We ran HSE06-D3(BJ)//r2SCAN+rVV10 on the etch step (*O)3Si(SH) + HF(g) + H2O(g) → (*O)3SiF + H2O(g) + H2S(g) (HF replacing SH, with H2O as the proton's relay) on (101)-oriented α-cristobalite SiO2 with 4.9 single surface silanol groups per square nanometer (1.63 nm² cell) (remark: not checked against measurements) and found that its E(slab with both reactants co-adsorbed) − E(slab) − ΣE(isolated molecules) is -1.25 eV, its energy of reaction for infinitely separated reactants and products is -0.63 eV, its ΔE on going from isolated reactants to isolated products at the preferred site among those tested is -0.68 eV, its ΔE_rxn from isolated reactants to adsorbed products (before desorption) is -1.56 eV and its ΔE for desorbing both volatile reaction products is 0.93 eV.
We ran LAK on r2SCAN geometries on a Ga atom (bonded to 4 O; 3.88 Å from the defect) at an O vacancy holding two H (charge 0; as two H on metals; the missing O was bonded to 3 In and 1 Ga; nearest metals Ga at 1.9 Å, In at 2.3 Å, In at 2.4 Å, In at 2.8 Å and In at 3.6 Å) in amorphous InGaZnO4 with a low mass density of 5.53 g cm⁻³ (remark: such values missed their lab check; a learned potential made the glass; includes a lasting rearrangement of the glass) and found that its gallium-71 quadrupolar coupling C_Q is 21.1 MHz.
We ran ωB97M-V//r2SCAN+rVV10 on HCl adsorbed on AlN(10-10), with one F on each top Al and one H on each top N (coverage 1.08 per nm², intact) (remark: not checked against measurements) and found that its adsorption energy (negative if bound) is -0.43 eV.
When SiH2F2_ads → SiH2F_ads + F_ads on silicon-terminated Mo3Si(110) is calculated with RPBE//rev-vdW-DF2 (remark: not checked against measurements), the ΔE of reaction with adsorbates at infinite separation is 0.41 eV.
We ran HSE06 ΔSCF on r2SCAN geometries on v_O-v_In in bixbyite indium oxide (Ia-3) (charge -1, on the In site with 6 O at 2.13 to 2.23 Å, atom: In with 5 O at 2.10 to 2.14 Å, 2.4 Å from the defect) (remark: such values missed their lab check, which had only other elements) and found that its In 3d binding energy shift with respect to the corresponding site in the pristine bulk is 0.42 eV and its In 3d core-level shift with respect to the site-averaged pristine bulk value is 0.38 eV.
When a Co_i center in monoclinic hafnium oxide (P21/c) (charge +3, spin 1, about Ci symmetry, nucleus: Co with 4 O at 1.82 to 1.84 Å and 2 Hf at 2.59 Å, part of the defect and with the most spin) is calculated with r2SCAN on HSE06 geometries, the site spin magnetisation (Voronoi-cell integration) is 1.761 electrons.
We ran r2SCAN+rVV10 on a supported Ti_5 cluster on bare MgO(100) (unreacted with the surface) (remark: this method missed its lab check) and found that its energy of the heaped or upright form less the flat-lying form is -0.96 eV.
When ZrO2 (Pca2₁) doped with Ce at 6.25% of the cation sublattice ((001) film at -1% biaxial strain, one quasi-random Zr30Ce2O64 cell, single domain, axis 1 the long one and 3 along the polarization as counted from fluorite) is calculated with DFT-r2SCAN (remark: not checked against measurements), the stiffness matrix element C44 is 85 GPa, the stiffness matrix element C55 is 85 GPa and the stiffness matrix element C66 is 124 GPa.
When the reaction C6H13* → C6H12 + H* at a full inhibitor layer of hexanethiol (bound by HexSH → C6H13* + S* + ½ H2; 2.6 per nm²) on clean (110) surface of molybdenum (1.54 nm² cell) is calculated with transition-state theory on optB88-vdW//r2SCAN+rVV10 (remark: r2SCAN+rVV10 missed its lab check on layers' densities and losses; the loss may only thin the layer), the log10 of the net rate per site in s⁻¹ at 150 °C, ignoring competing reactions is 4.5, the log10 of the net rate per site in s⁻¹ at 250 °C, ignoring competing reactions is 7.2, the log10 of the net rate per site in s⁻¹ at 350 °C, ignoring competing reactions is 9.0 and the log10 of the net rate per site in s⁻¹ at 450 °C, ignoring competing reactions is 10.3.
We ran ωB97M-V//ωB97X-D3(BJ) on gaseous InMe2(hfac) (name: (hexafluoroacetylacetonato)dimethylindium) and found that its proportion of C 2p character in the vertically ionised molecular orbital is 59 %, its proportion of O 2p character in the vertically ionised molecular orbital is 35 % and its root-mean-square (RMS) radius of the orbital from which the electron is removed in vertical ionization is 2.2 angstrom.
We ran optB88-vdW on rev-vdW-DF2 geometries on an ordered monolayer of the phosphonic acid C11H26NO3P (R-PO(OH)2 → RPO3H* + ½ H2, R = 11-aminoundecyl) on pristine (111) facet of Cu (4.55 molecules per nm², 1 per cell) (remark: not checked against measurements; noisy by about 0.05 eV) and found that its work function of the unfunctionalized surface is 5.06 eV.
We ran RPBE on N at a vacancy trap site in nickel (Fm-3m) (ferromagnetic, N next to 5 Ni, including the vacancy's formation, N taken from NH3 with release of H2) (remark: not checked against measurements) and found that its solution energy without ZPE correction is 2.90 eV and its heat of solution with zero-point correction is 2.50 eV.